Calculated properties

Compound & Space group & Case & Method & Remark & Result \\
\hline
La4Ni3O8 & I4/mmm & As substituting for O (site 1 of 3), 1 in 16 & PBEsol & doubtful: the cells may differ in a second way, such as a distortion that only some of them made, so their differences needn't come from the stated change & mean distance from the doped site to its 2 nearest neighbours 2.308 Å; change in volume per atom 5.634 % \\
potassium metatantalate & #221 & point defect S$_\text{O}$, 1-in-24 replacement & r2SCAN & - & mean distance from the doped site to its 2 nearest neighbours 2.339 Å; change in volume per atom 5.789 % \\
double perovskite Ba$_{2}$ScSbO$_{6}$ & - & point defect P$_\text{O}$, 1-in-24 replacement & r2SCAN & - & mean distance from the doped site to its 2 nearest neighbours 2.339 Å; change in volume per atom 4.030 % \\
double perovskite Sr2AlTaO6 & Fm-3m & S substituting for O, 1 in 24 & HSE06 & - & mean distance from the doped site to its 2 nearest neighbours 2.259 Å; change in volume per atom 4.064 % \\
selenium disulphide & #1 & point defect I$_\text{S}$ (site 1 of 4), doped with 6.25% iodine & r2SCAN+D3(BJ) & - & mean distance from the doped site to its 2 nearest neighbours 3.080 Å; change in volume per atom 3.997 % \\
AsOF & #4 & point defect Se$_\text{O}$, doped with 12.5% selenium & rVV10 & - & mean distance from the doped site to its 2 nearest neighbours 2.469 Å; change in volume per atom 4.088 % \\
hexagonal mercury monoxide & - & point defect Au$_\text{Hg}$, 1-in-12 replacement & r2SCAN+D3(BJ) & doubtful & mean distance from the doped site to its 2 nearest neighbours 2.032 Å \\
antiperovskite Ca$_{3}$SnO & - & point defect Sb$_\text{Ca}$, 1-in-21 replacement & r2SCAN & - & mean distance from the doped site to its 2 nearest neighbours 2.890 Å; change in volume per atom 2.164 % \\